Calculated properties

TaRuFeAl intermetallic (space group No. 216) by r2SCAN+rVV10 -> reciprocal of the direction-averaged inverse hole effective mass 0.395 mₑ
magnesium mercury selenide Mg4HgSe5 (space group No. 166) by BLYP -> reciprocal of the direction-averaged inverse hole effective mass 0.524 mₑ
zinc-blende CdS, +1.5% shear strain between [110] and [001] by DFT (LDA) -> reciprocal of the direction-averaged inverse hole effective mass 0.262 mₑ, energy relative to the unstrained structure 0.453 meV/atom, shear stress component 0.404 GPa; vs measured: unstrained CdS (phase not stated): hole mass = 0.8 m_e (weighted average)
Rb2SnH5F (space group No. 107) by DFT (LDA) -> reciprocal of the direction-averaged inverse hole effective mass 0.764 mₑ
HfTi7O16 (space group P1), +2% uniaxial strain along [001] by DFT-PBEsol -> reciprocal of the direction-averaged inverse hole effective mass 1.498 mₑ, energy relative to the unstrained structure 2.168 meV/atom, longitudinal stress in uniaxial tension (+) or compression (−) 3.407 GPa
Sr2Ca2AsBiO (space group No. 107) by PBEsol+D3(BJ) (remark: doubtful) -> reciprocal of the direction-averaged inverse hole effective mass 0.268 mₑ
Pb3CdSSe3 (space group No. 44), -1% uniaxial strain along [100] by rVV10 -> reciprocal of the direction-averaged inverse hole effective mass 0.232 mₑ, energy relative to the unstrained structure 0.517 meV/atom, longitudinal stress in uniaxial tension (+) or compression (−) -0.584 GPa
copper zinc tin oxide Cu2ZnSnO4 (space group No. 2), P-1 order by BLYP (remark: doubtful) -> reciprocal of the direction-averaged inverse hole effective mass 1.629 mₑ
B2 CaO by mTASK -> reciprocal of the direction-averaged inverse hole effective mass 0.760 mₑ
Sc2Si4O11 (space group No. 2), +1.6% uniaxial strain along [100] by r2SCAN+D3(BJ) (remark: doubtful) -> reciprocal of the direction-averaged inverse hole effective mass 5.830 mₑ
Be2Zn5S7 (space group R3m), +1% biaxial strain in the (0001) plane by PBEsol+D4 -> reciprocal of the direction-averaged inverse hole effective mass 0.518 mₑ, energy relative to the unstrained structure 1.827 meV/atom, ⟨σ_∥⟩ (tension positive) 1.650 GPa
CuC2N3 (space group No. 63) by DFT-r2SCAN (remark: doubtful) -> reciprocal of the direction-averaged inverse hole effective mass 1.007 mₑ
cesium aluminum hydride Cs2AlH5 (space group No. 123) by mBEEF -> reciprocal of the direction-averaged inverse hole effective mass 1.215 mₑ
SiGe (space group No. 187), -0.75% biaxial strain in the (10-10) plane by GLLB-SC -> reciprocal of the direction-averaged inverse hole effective mass 0.206 mₑ
K2Ge2F4ICl (space group No. 6) by DFT-HSE06 (remark: doubtful) -> reciprocal of the direction-averaged inverse hole effective mass 1.463 mₑ
yttrium tantalum oxide YTaO4 (space group No. 36), +1.5% uniaxial strain along [001] by DFT-PBEsol (remark: doubtful) -> reciprocal of the direction-averaged inverse hole effective mass 2.206 mₑ